Simulation summary

RPA@PBEsol gives PtHf3 (space group #223) (remark: doubtful: it includes the strain energy of another functional's geometry) a ΔH_f of -0.51 eV per atom. TM gives ScAgNiGa (space group F-43m) (remark: doubtful: it includes the strain energy of another functional's geometry) a ΔH_f of -0.36 eV per atom. MACE-MPA-0 (machine-learned potential) predicts that Zn4Pb4S7Se (space group #156) has a ΔH_f of -0.54 eV per atom. optB88-vdW gives Sn3BaS4 (space group #65) (remark: doubtful: it includes the strain energy of another functional's geometry) a ΔH_f of -1.01 eV per atom.